Simulation summary

optB88-vdW//rev-vdW-DF2 run on H adatom on Ru(0001) already carrying 2.5 CN species/nm², 1.59 nm² surface supercell (remark: the same calculation in rev-vdW-DF2 missed its lab check on clean surfaces; the clean surface's cell may differ in width) finished: weakening of adsorption relative to the clean surface (positive if weaker) = 0.04 eV
RPBE//rev-vdW-DF2 run on MoCl4 adsorbed on Mo(110) precovered with 14.3 Zn per nm², 1.12 nm² cell (remark: the same calculation in rev-vdW-DF2 missed its lab check on clean surfaces; an adsorbed state may be short-lived; it may split as it lands) finished: weakening of adsorption relative to the clean surface (positive if weaker) = 3.01 eV